Calculated properties

Within r2SCAN+rVV10, In8O11N [P1, No. 1] (well-separated dopants) (remark: doubtful: it includes the strain energy of another functional's geometry) is found to have an interaction energy of the pair (negative for attraction) of 0.192 eV.

A (010)-oriented surface of 1T'-TaTe2 (5.4 Å thin film) was studied in DFT (PBEsol) (remark: doubtful), where its density of states within about 0.4 eV of the Fermi level equals 0.515 states/eV per atom.

Within DFT (PBEsol), a neutral interstitial H atom (H_i) in GaAl5As6 [P3m1, No. 156] (supercell of 36 atoms) is found to have a largest shift of a host atom of 0.269 Å.

Within PW91, a (11-20)-oriented surface of InAl2Sb3 [P3m1, No. 156] (6.6 Å thin film) is found to have an electron affinity of 4.64 eV.

Within DFT (PBE), a (11-20)-oriented surface of AlBN2 [R3m, No. 160] (5.7 Å thin film) is found to have an ionization energy of 5.30 eV.

Within BLYP+D3, the (11-20) surface of GaAl4Sb5 [R3m] (6.5 Å film) (remark: doubtful: it includes the strain energy of another functional's geometry) is found to have a surface energy of 0.74 J/m2.

A Ge-on-Ga substitution (GeGa) (site 2 of 3) in GaAlN2 [P3m1, No. 156] (16.7% Ge substitution) was studied in WC (remark: doubtful), where its calculated widest gap near the Fermi level equals 1.381 eV.

A (001)-oriented surface of zabuyelite (Li2CO3) (8.7 Å thin film) was studied in PET-OMAD-S (machine-learned potential), where its surface energy equals 0.20 J/m2.

Within DFT-LDA, the (10-10) surface of RbC8 [P6/mmm] (4.3 Å film) (remark: doubtful: it includes the strain energy of another functional's geometry) is found to have a surface energy of 2.97 J/m2.

Within DFT (PBEsol), a freestanding sheet of WSSe [R3m, No. 160] (number of layers: 5) (remark: doubtful) is found to have a work function of 5.65 eV.

Within DFT (PBE), a (11-20)-oriented surface of ZnGePAs [R3m, No. 160] (4.0 Å thin film) is found to have an electron affinity of 4.35 eV.

TiSnSSe3 [Pm, No. 6] was studied in LDA (VWN), where its density of states within about 0.2 eV of the Fermi level equals 0.300 states/eV per atom.

CoCu5S8 [R-3m, No. 166] was studied in TPSS, where its density of states within about 0.4 eV of the Fermi level equals 0.735 states/eV per atom.

The (100) surface of IrAgSi2 [Pmn21] (7.1 Å film) was studied in rev-vdW-DF2, where its work function equals 4.83 eV.

A neutral In monovacancy (VIn) in Ag3In [P-3m1, No. 164] (supercell of 36 atoms) was studied in DFT (r2SCAN), where its mean outward shift of the defect site's first shell of neighbours equals -0.057 Å and its largest shift of a host atom equals 0.101 Å.

Na2CdCl4 [Pbam, No. 55] was studied in PET-MAD-S 1.6 (machine-learned potential), where its volume equals 23.5 Å³/atom.